Calculated properties

Q: What does PET-OMat-S (machine-learned potential) give for Au2CuNi3Sn6 (No. 164)?
A: The formation energy is -0.20 eV per atom.

Task: estimate the HSE06 hybrid DFT result for MgRh3V2 (No. 123) (remark: doubtful: it includes the strain energy of another functional's geometry).
Answer: formation energy -0.51 eV per atom

Task: estimate the SCAN result for potassium chromium disulfide (No. 164) (remark: doubtful: it includes the strain energy of another functional's geometry).
Answer: formation energy -1.32 eV per atom

Q: What does PET-MAD-S 1.6 (machine-learned potential) give for Ru5ScZr4 (No. 123)?
A: The formation energy is -0.73 eV per atom.

Task: estimate the HSE06 hybrid DFT result for BiCuO3 (No. 14).
Answer: formation energy -0.72 eV per atom

Q: What does DFT (PBEsol) give for La2Pd6B (P-3m1)?
A: The formation energy is -0.70 eV per atom.

Task: estimate the HSE06 hybrid DFT result for CaLa2Au6 (P6/mmm).
Answer: formation energy -0.76 eV per atom

Task: estimate the DFT-LDA result for Cs2HfBr5I (I4mm) (remark: doubtful: it includes the strain energy of another functional's geometry).
Answer: formation energy -1.91 eV per atom

Task: estimate the LAK result for Ag5Au2Pd (No. 55) (remark: doubtful: it includes the strain energy of another functional's geometry).
Answer: formation energy -0.04 eV per atom

Q: What does r2SCAN+SOC give for AuGeLa2 (No. 225) (remark: doubtful: it includes the strain energy of another functional's geometry)?
A: The formation energy is -0.83 eV per atom.

Q: What does r2SCAN+SOC give for PtAg2Hg2Cu3 (Pmmm) (remark: doubtful: it includes the strain energy of another functional's geometry)?
A: The formation energy is 0.05 eV per atom.

Task: estimate the vdW-DF2 result for WMo2Ga (P42/mmc).
Answer: formation energy 0.04 eV per atom

Q: What does vdW-DF-cx give for Fe4Co4Si3Ge (Pm) (remark: doubtful: it includes the strain energy of another functional's geometry)?
A: The formation energy is -0.33 eV per atom.

Q: What does r2SCAN meta-GGA give for C4HfV3 (No. 166)?
A: The formation energy is -0.65 eV per atom.

Q: What does r2SCAN meta-GGA give for Br3Cl2Cs2OW (No. 42)?
A: The formation energy is -1.70 eV per atom.

Task: estimate the PET-OMat-S (machine-learned potential) result for Ag4Fe2SSe7Sn2 (No. 6) (remark: not the ground state).
Answer: formation energy -0.22 eV per atom

Q: What does HSE06 hybrid DFT give for InGa3V4O16 (C2)?
A: The formation energy is -2.12 eV per atom.

Task: estimate the r2SCAN+rVV10 result for Ca3MgO8 (No. 148) (remark: doubtful: it includes the strain energy of another functional's geometry).
Answer: formation energy -2.12 eV per atom

Task: estimate the DFT (PBEsol) result for AsPtSr (No. 187).
Answer: formation energy -1.01 eV per atom

Task: estimate the r2SCAN meta-GGA result for Ag2Au6Ca3Sr (No. 22).
Answer: formation energy -0.65 eV per atom

Task: estimate the PET-OMat-S (machine-learned potential) result for Al3CoCu2Li2Zr (No. 38).
Answer: formation energy -0.25 eV per atom

Q: What does PET-OMAD-S+D3(BJ) (machine-learned potential) give for CaCs2S2Se2Zn2 (No. 12)?
A: The formation energy is -1.31 eV per atom.

Q: What does DFT (PBEsol) give for Zr2VCoCu2 (C2/m)?
A: The formation energy is -0.14 eV per atom.

Task: estimate the AM05 result for Al2As3Ga4P3 (No. 115) (remark: doubtful: it includes the strain energy of another functional's geometry).
Answer: formation energy -0.39 eV per atom

Task: estimate the WC result for Ca2AlF8 (C2/m) (remark: doubtful: it includes the strain energy of another functional's geometry).
Answer: formation energy -3.36 eV per atom

Q: What does WC give for α-trizinc divanadate?
A: The formation energy is -2.07 eV per atom.

Q: What does MS-PBEl give for CsF6HgLi (No. 149) (remark: doubtful: it includes the strain energy of another functional's geometry)?
A: The formation energy is -1.66 eV per atom.

Task: estimate the BEEF-vdW result for NiPdSn2 (No. 164) (remark: doubtful: it includes the strain energy of another functional's geometry).
Answer: formation energy -0.31 eV per atom

Q: What does DFT (PBEsol) give for LaPdZnGa2 (I-4m2)?
A: The formation energy is -0.66 eV per atom.

Q: What does SevenNet-l3i5 (machine-learned potential) give for a 2D sheet of S6Se4Sn3Ti2 (No. 12) (1 layer) (remark: doubtful: it includes the strain energy of another functional's geometry)?
A: The formation energy is -0.67 eV per atom.

Task: estimate the HSE06 hybrid DFT result for Fe4As4TeSe3 (P1).
Answer: formation energy -0.06 eV per atom

Task: estimate the DFT-LDA result for BaO3Pd (No. 186) (remark: doubtful: it includes the strain energy of another functional's geometry).
Answer: formation energy -1.85 eV per atom